Simulation summary

At the harmonic transition-state theory on optB88-vdW//rev-vdW-DF2 level, CH$_{3}$CH$_{2}$OH(ads) → CH$_{2}$CH$_{2}$OH(ads) + H(ads) on Ru(0001) at a CH$_{2}$CHCH$_{2}$ precoverage of 2.9 nm⁻² (periodic surface cell of 1.02 square nanometres) (remark: the same calculation in rev-vdW-DF2 missed its lab check on clean surfaces' barriers) shows a lg(k$_{fwd}$/s⁻¹) at 200 °C of 2.8, a lg(k$_{fwd}$/s⁻¹) at 300 °C of 4.3, a lg(k$_{fwd}$/s⁻¹) at 400 °C of 5.4 and a log10 of the reverse rate constant in s⁻¹ at 300 °C, per site at unit coverages of 4.4.